{"formula": "RbNa2CuS2", "sg": "I4/mmm", "xc": "r2SCAN", "atomic volume [Å3/atom]": 27.0}
{"formula": "Cd3Si13P12Cl10", "sg": "P31m", "xc": "r²SCAN+rVV10", "formation enthalpy [eV per atom]": -0.61}
{"formula": "BaNdMo2O6", "sg": "P4/mmm", "case": "no spin", "xc": "PBE", "formation enthalpy [eV per atom]": -2.31}
{"formula": "cryolite-type Na3FeF6", "xc": "r2SCAN", "largest altermagnetic splitting between spin-up and spin-down bands [eV]": 0.02, "average altermagnetic spin splitting [eV]": 0.006, "altermagnetic (AM) stabilisation energy ΔE = min(E_non-AM) − min(E_AM) [meV per magnetic atom]": 0.0}
{"formula": "BaSnSiS4", "sg": "P21", "xc": "HSE06", "theoretical bandgap [eV]": 2.80}
{"formula": "Ga3PSe3", "sg": "Cmc21", "xc": "r2SCAN", "net magnetization [μB/atom]": 0.00}
{"formula": "AgCo2SeCl3", "sg": "P2221", "xc": "r2SCAN", "E(lowest non-FM order) − E(FM) [meV per magnetic atom]": -50}
{"formula": "Ti3Ge", "sg": "I-4", "xc": "r2SCAN", "atomic volume [Å3/atom]": 16.7}
{"formula": "chalcopyrite CuGaSe2", "sg": "I-42d", "case": "temperature: 300, doping: 20", "xc": "r²SCAN's bands with HSE06's correction to the gap (with spin-orbit coupling)", "theoretical band gap with SOC (negative for band overlap) [eV]": 1.33}
{"formula": "LaHBr", "sg": "R-3m", "xc": "vdW-DF3-opt2", "mass density [g/cm3]": 5.11, "energy relative to competing phases [meV atom⁻¹]": -21, "electronic density of states at the Fermi level N(E_F) [per eV per atom]": 0.20}
{"formula": "KCu2NbSe4", "sg": "Ama2", "xc": "r²SCAN+rVV10", "formation enthalpy [eV per atom]": -0.84}
{"formula": "ordered LaGa0.5Al0.5O3", "sg": "R-3", "xc": "HSE06", "theoretical smallest direct band-gap energy E_g,dir [eV]": 5.96, "mass density [g/cm3]": 6.92}
{"formula": "Ba3GaSnH5", "sg": "R3m", "xc": "HSE06", "theoretical bandgap [eV]": 1.02}
{"formula": "Co3Mn7O16", "sg": "Pm", "xc": "r²SCAN+U", "mass density [g/cm3]": 5.11}
{"formula": "Li2SrP4O12", "sg": "C2", "xc": "HSE06", "theoretical bandgap [eV]": 7.35}
{"formula": "Cu2GaSe2I", "sg": "P-4m2", "xc": "r²SCAN+rVV10", "incompressibility [GPa]": 63}